DFT results

bare noncrystalline HfO2, tricarbonyl(trimethylenemethane)ruthenium adsorbed on a full inhibitor layer of (dimethylamino)trimethylsilane (bound by SiMe3(NMe2) → SiC3H9* + C2H6N*; 0.8 per nm²), 1.19 nm² cell by transition-state theory on r²SCAN+rVV10 (remark: not checked against measurements; one patch of a glass that a learned potential made; with estimated vibrations) → activation energy of non-dissociative desorption at 250 °C (Arrhenius) 0.98 eV, base-10 logarithm of the Arrhenius A factor for non-dissociative desorption in s⁻¹ at 250 °C 17.8, log10[k_des,mol (s⁻¹)] at 150 °C 6.1, log10[k_des,mol (s⁻¹)] at 250 °C 8.3, log10[k_des,mol (s⁻¹)] at 350 °C 9.8
clean (111) surface of copper in comparison with amorphous SiO2 bearing 4.1 OH per square nanometer, initial uptake of dimethylbis(methylcyclopentadienyl)hafnium with no inhibitor, precursor at 10 Pa by transition-state theory on rev-vdW-DF2//r²SCAN+rVV10 (no better than guessing on published processes) (remark: this method missed its lab check on sticking probabilities; first steps on ideal surfaces, not a film's selectivity; one patch of a glass that a learned potential made; the limits are for a further step that takes 1 s or no time; the slab has a lower form; this approach missed its lab check on selectivity; uptake on Cu(111) may be too high) → lower limit of log_10[R_uptake(Cu(111))/R_uptake(SiO2)] at 150 °C -8.3, lower limit of log_10[R_uptake(Cu(111))/R_uptake(SiO2)] at 250 °C -6.4, lower limit of log_10[R_uptake(Cu(111))/R_uptake(SiO2)] at 350 °C -5.0, upper limit of the common logarithm of the uptake rate on Cu(111) divided by that on SiO2, 150 °C -5.1, upper limit of the common logarithm of the uptake rate on Cu(111) divided by that on SiO2, 250 °C -4.2, upper limit of the common logarithm of the uptake rate on Cu(111) divided by that on SiO2, 350 °C -3.5
methylated amorphous SiO2 with 2.8 Si-CH3/nm² and 1.4 OH/nm² (model of SiOCH), reaction O-[C3H9Si]* + AlHMe2 → O-AlHMe* + [C3H9Si]Me (AlHMe2 = hydridodimethylaluminium) at a full inhibitor layer of (dimethylamino)trimethylsilane (bound by SiMe3(NMe2) + H* → SiC3H9* + C2H7N; 0.7 per nm²), 1.45 nm² cell, gas at 10 Pa by transition-state theory on ωB97M-V//r²SCAN+rVV10 (remark: not checked against measurements; one patch of a glass that a learned potential made; the slab may have a lower form; with estimated vibrations) → log k (base 10, k in s⁻¹) for the surface reaction from the adsorbed state at 250 °C -1.7
clean TiN(100) surface, reaction [C6H6N]* + ZrCl4 → Cl* + [C6H6N]ZrCl3 at a full inhibitor layer of aniline (bound by aniline → C6H6N* + ½ H2; 4.5 per nm²), 1.78 nm² cell, gas at 10 Pa by transition-state theory on optB88-vdW//r²SCAN+rVV10 (remark: not checked against measurements; from a constrained structure, not a true saddle; the constraint may raise the top; with estimated vibrations) → Ea(from adsorbed state, 250 °C) in the Arrhenius rate law 1.66 eV, log k (base 10, k in s⁻¹) for the surface reaction from the adsorbed state at 250 °C -2.9, lg of the reactive collision probability at the surface at 250 °C -17.3
bare W(110), reaction ZrCp(NMe2)3 → Zr(C5H5)(NMe2)2* + NMe2* (ZrCp(NMe2)3 = (cyclopentadienyl)tris(dimethylamido)zirconium) at a full inhibitor layer of butanethiol (bound by BuSH → C4H9S* + ½ H2; 6.1 per nm²), less one molecule per cell,, 1.48 nm² cell, gas at 10 Pa by transition-state theory on r²SCAN+rVV10 (remark: not checked against measurements; a surface atom is drawn up, over an unknown barrier; from a constrained structure, not a true saddle; the final products' energy is unknown; the reference layer relaxed to a lower form; with estimated vibrations) → common logarithm of the net per-site reaction rate in s⁻¹ at 150 °C, competition from other reactions ignored -73.6, common logarithm of the net per-site reaction rate in s⁻¹ at 250 °C, competition from other reactions ignored -60.9, common logarithm of the net per-site reaction rate in s⁻¹ at 350 °C, competition from other reactions ignored -52.1
Mo(110) with a (2×1) overlayer of 0.5 ML O in threefold hollow sites, reaction MoO2Cl2 → MoO2Cl* + Cl* at a full inhibitor layer of butanethiol (bound by BuSH → C4H9S* + ½ H2; 5.0 per nm²), 1.82 nm² cell by r²SCAN+rVV10 (remark: not checked against measurements; the inhibitors move aside, over an unknown barrier) → adsorbed-product state energy with respect to the isolated reactants -0.18 eV
Cu(100) (clean surface), reaction Ru(tmm)(CO)3 → Ru(tmm)(CO)2* + CO* (Ru(tmm)(CO)3 = tricarbonyl(trimethylenemethane)ruthenium) at a full inhibitor layer of butanethiol (bound by BuSH → C4H9S* + ½ H2; 5.9 per nm²), 1.01 nm² cell by optB88-vdW//r²SCAN+rVV10 (remark: not checked against measurements; a product has no bond to the surface, and might desorb; a surface atom is drawn up, over an unknown barrier) → adsorbed-product state energy with respect to the isolated reactants 1.74 eV
Ru(0001) (clean surface), reaction Ru(tmm)(CO)3 → Ru(tmm)(CO)2* + CO* (Ru(tmm)(CO)3 = tricarbonyl(trimethylenemethane)ruthenium) at a full inhibitor layer of 1-hexene (bound by BuCHCH2 → C6H11* + ½ H2; 4.4 per nm²), less one molecule per cell,, 1.57 nm² cell, gas at 10 Pa by transition-state theory on r²SCAN+rVV10 (remark: not checked against measurements; from a constrained structure, not a true saddle; other bonds change too; the inhibitors move aside, over an unknown barrier; the top may be a constrained point on the way into the layer; the top may be too high; with estimated vibrations) → common logarithm of the net per-site reaction rate in s⁻¹ at 150 °C, competition from other reactions ignored -7.0, common logarithm of the net per-site reaction rate in s⁻¹ at 250 °C, competition from other reactions ignored -5.8, common logarithm of the net per-site reaction rate in s⁻¹ at 350 °C, competition from other reactions ignored -5.0
amorphous MoO3 with 4.1 OH per nm² (a model of molybdenum's native oxide), tricarbonyl(trimethylenemethane)ruthenium adsorbed on a full inhibitor layer of pyridine (bound by pyridine → C5H4N* + H*; 2.0 per nm²), less one molecule per cell,, 1.46 nm² cell by transition-state theory on r²SCAN+rVV10 (remark: not checked against measurements; one patch of a glass that a learned potential made; with estimated vibrations) → activation energy of non-dissociative desorption at 250 °C (Arrhenius) 0.69 eV, base-10 logarithm of the Arrhenius A factor for non-dissociative desorption in s⁻¹ at 250 °C 17.6, log10[k_des,mol (s⁻¹)] at 150 °C 9.4, log10[k_des,mol (s⁻¹)] at 250 °C 11.0, log10[k_des,mol (s⁻¹)] at 350 °C 12.0
Si(100)-(2×1), with one H on each dimer atom, carrying the product of Si-H* + Ru(tmm)(CO)3 → Si-Ru(CO)3(tmm·H)*, reaction Ru(CO)3(tmm·H)* + H2 → Ru(CO)2(tmm·H)(H2)* + CO, 1.18 nm² cell by rev-vdW-DF2//r²SCAN+rVV10 (remark: not checked against measurements; from a constrained structure, not a true saddle; the precursor's own reaction is doubtful) → reaction barrier from the adsorbed state 1.33 eV, transition-state energy relative to the separated reactants 1.29 eV